Calculated properties

orthorhombic InBAl3Sb5 [Imm2] by r2SCAN+SOC -> ΔHf 0.0 eV atom⁻¹